| Crystal | Space group | Case | Functional | Remark | Energy of the lowest-lying plasmon mode for the most conducting or the mean polarization [eV] |
|---|---|---|---|---|---|
| CaInNSr | No. 129 | - | r²SCAN+rVV10, for the best-conducting or the mean polarisation | above a zero of ε1 at 1.43 eV that is too damped to count | 10.03 |
| I2SeY2 | No. 164 | wavelength: 440, thickness: 10 | r²SCAN+rVV10, for the best-conducting or the mean polarisation | - | 16.40 |
| Bi7Na8PdSb2 | No. 6 | wavelength: 633, thickness: 10 | r²SCAN+rVV10, for the best-conducting or the mean polarisation | - | 3.63 |
| Cd5Li6 | No. 72 | wavelength: 633, thickness: 10 | PBEsol, for the best-conducting or the mean polarisation | - | 7.97 |
| H2Li2Pt | No. 71 | wavelength: 633, thickness: 10 | r²SCAN, for the best-conducting or the mean polarisation | - | 3.73 |
| LuIrSi | Pnma | - | r²SCAN, for the best-conducting or the mean polarisation | - | 19.07 |
| Au2GeInLi4 | No. 115 | - | r²SCAN, for the best-conducting or the mean polarisation | above a zero of ε1 at 2.67 eV that is too damped to count | 11.75 |
| GaRhY | No. 62 | - | r²SCAN, for the best-conducting or the mean polarisation | - | 14.18 |
| CaPtSi3 | I4mm | - | r²SCAN, for the best-conducting or the mean polarisation | above a zero of ε1 at 2.34 eV that is too damped to count | 16.84 |
| YPaIr2Ge4 | Immm | wavelength: 633, thickness: 10 | PBEsol, for the best-conducting or the mean polarisation | - | 17.23 |
| 1T-TaS2 | P-3m1 | - | r²SCAN+rVV10, for the best-conducting or the mean polarisation | above a zero of ε1 at 2.74 eV that is too damped to count | 21.71 |
| Na2Pd | No. 140 | - | r²SCAN, for the best-conducting or the mean polarisation | - | 6.48 |
| Cl6Hg4Ta | No. 12 | - | r²SCAN+rVV10, for the best-conducting or the mean polarisation | - | 2.64 |
| Li2PdSb | No. 216 | - | r²SCAN, for the best-conducting or the mean polarisation | - | 2.13 |
| Rb3Au7 | Cmmm | wavelength: 633, thickness: 10 | PBEsol, for the best-conducting or the mean polarisation | - | 1.51 |
| AlPtSi | No. 62 | - | r²SCAN, for the best-conducting or the mean polarisation | - | 19.64 |